DFT results

crystal & space group & system & theory & remark & result & experiment \\
\hline
MnFeNi$_{6}$ & P4/mmm, #123 & - & optB86b-vdW & - & net magnetic moment μ 1.2 μB/atom & - \\
ZrS2 & Pca21 & at 7.5 GPa & r2SCAN & - & lattice parameter a 6.347 Å; cell length b 5.926 Å; unit cell dimension c 6.002 Å; ρ 4.571 g cm⁻³; average distance from each atom to its closest neighbor 2.501 Å; mean first-shell distance at the S site 2.583 Å & ZrS2 (C6 (CdI2 type), P-3m1) at ambient pressure: density 3.87 g/cm³ (298 K) \\
ordered Al$_{0.5}$Ga$_{0.5}$F$_{3}$ & R$\bar{3}$, #148 & (0001) in-plane biaxial strain of +1.5% & HSE06@PBE & - & theoretical min. direct gap 7.973 eV & - \\
KLi2AuO2 & Ama2 & - & PBE & - & ΔE relative to the I4mm configuration 160.0 meV atom⁻¹; hole effective mass (harmonic mean over directions) 0.789 m_e & - \\
ordered Ge$_{1.5}$Si$_{1.5}$N$_{4}$ & P$\bar{6}$, #174 & under biaxial strain of +1.5% in the (0001) plane, other dimensions fixed & PET-OMat-S+D3(BJ) (machine-learned potential) & - & energy relative to the unstrained structure 7.776 meV atom⁻¹; mean in-plane stress σ$_{∥}$ (positive = tensile) 7.089 GPa & - \\
Ag$_{2}$HgSiTe$_{4}$ & I$\bar{4}$2m, #121 & - & PBEsol & - & cell volume per atom 31 Å3/atom & - \\
stannite Cu$_{2}$HgSiTe$_{4}$ & - & +1.5% [110] uniaxial strain & MACE-MPA-0 (machine-learned potential) & - & cell volume per atom 29 Å3/atom & - \\
Mg2HfSiO6 & R3 & - & mBJ & - & m$_{e}$* 0.87 m_e & - \\
ordered PbS$_{0.5}$Te$_{0.5}$ & Pmm2, #25 & (100) in-plane biaxial strain of +1.5% & MACE-MPA-0 (machine-learned potential) & - & cell volume per atom 33 Å3/atom & - \\
Zn3TlPAs2 & P-6m2 & -0.5% biaxial strain in the (0001) plane & WC & - & electronic density of states near the Fermi level (within about 0.2 eV) 0.427 states/eV per atom & - \\
CaCu2PbSe4 & I-4 & - & MACE-MPA-0 (machine-learned potential) & - & wavenumber of the lowest-lying optical phonon at the Brillouin zone centre (negative if imaginary) 40.49 1/cm & - \\
CsKMgSe$_{2}$ & P$\bar{4}$m2, #115 & - & PBEsol & - & compression modulus 25 GPa & - \\
Pd2Na & P63/mmc & +1.2% biaxial strain in the (0001) plane & PET-MAD-S 1.6 (machine-learned potential) & - & energy relative to the unstrained structure 2.549 meV atom⁻¹; mean in-plane stress σ$_{∥}$ (positive = tensile) 1.855 GPa & - \\
HfZrNbN$_{3}$ & I4mm, #107 & - & PBEsol & - & cell volume per atom 11 Å3/atom & - \\
MnFe$_{6}$Pt & Cmmm, #65 & at a pressure of 4.5 GPa & PBEsol & - & electronic density of states near the Fermi level (within about 0.2 eV) 1.089 states/eV per atom; DOS spin polarization near E$_{F}$ 18.09 %; max. atomic spin moment m$_{s}$ 2.407 μB & - \\
ordered Si$_{0.125}$Ge$_{0.875}$ & P3m1, #156 & - & GFN1-xTB (tight binding) & - & cell volume per atom 24 Å3/atom & - \\
Ba$_{2}$ZrPbO$_{6}$ & P4/mmm, #123 & at a pressure of 2.5 GPa & LDA & - & cell volume per atom 15 Å3/atom & - \\
ordered MnPS$_{1.5}$Se$_{1.5}$ & R3, #146 & (0001) in-plane biaxial strain of +0.5% & r2SCAN+rVV10 & - & out-of-plane strain normal to (0001) -0.234 % & - \\
InGa$_{4}$AlAs$_{6}$ & P3m1, #156 & -1.5% [0001] uniaxial strain, lateral dimensions fixed & PBEsol & - & energy relative to the unstrained structure 2.556 meV atom⁻¹; σ$_{uniaxial}$ (tensile > 0) -2.259 GPa & - \\
PbBr$_{2}$ & Cmce, #64 & (001) in-plane biaxial strain of +2% & rev-vdW-DF2 & - & energy relative to the unstrained structure 2.314 meV atom⁻¹; mean in-plane stress σ$_{∥}$ (positive = tensile) 0.535 GPa & - \\
KLaTi2O6 & Pmm2 & - & PBE & - & hole effective mass (harmonic mean over directions) 1.368 m_e & - \\
Mg$_{2}$Zn$_{5}$O$_{7}$ & R3m, #160 & at a pressure of 16 GPa & rigid-ion Morse (force field) & - & cell volume per atom 11 Å3/atom & - \\
CoSi & Fm$\bar{3}$m, #225 & - & r2SCAN & - & electronic density of states near the Fermi level (within about 0.2 eV) 0.649 states/eV per atom & - \\
Cu$_{2}$AuIn & F$\bar{4}$3m, #216 & - & SCAN & - & cell volume per atom 15 Å3/atom & - \\
GeSSe & P3m1, #156 & +1% [11$\bar{2}$0] uniaxial strain & r2SCAN+rVV10 & - & electronic density of states near the Fermi level (within about 0.2 eV) 0.160 states/eV per atom & - \\
ordered AuGa$_{0.5}$Al$_{0.5}$S$_{2}$ & I$\bar{4}$, #82 & - & PBE & - & cell volume per atom 22 Å3/atom & - \\
Sn$_{4}$GeC$_{3}$ & P$\bar{4}$3m, #215 & - & PBE & doubtful: it includes the strain energy of another functional's geometry & formation energy per atom 0.8 eV per atom & - \\
Sn2BiSb3Te8 & Cm & +0.75% biaxial strain in the (100) plane & rev-vdW-DF2 & - & energy relative to the unstrained structure 0.720 meV atom⁻¹; mean in-plane stress σ$_{∥}$ (positive = tensile) 0.473 GPa & - \\
TiPtSi & F-43m & -0.5% uniaxial strain along [001] & GW (G₀W₀@PBEsol) & - & theoretical energy band gap 1.2 eV & - \\
ordered BaZr$_{0.5}$Ti$_{0.5}$O$_{3}$ & P4/mmm, #123 & (110) in-plane biaxial strain of -0.5% & rigid-ion Morse (force field) & - & cell volume per atom 14 Å3/atom & - \\
In$_{3}$Al$_{2}$BN$_{6}$ & P31m, #157 & -0.5% [0001] uniaxial strain & PET-MAD-S 1.6 (machine-learned potential) & - & cell volume per atom 12 Å3/atom & - \\
ordered Hf$_{0.5}$Zr$_{0.25}$Ti$_{0.25}$O$_{2}$ & P$\bar{4}$2m, #111 & (001) in-plane biaxial strain of -0.75% & HSE06 & - & theoretical min. direct gap 5.209 eV & - \\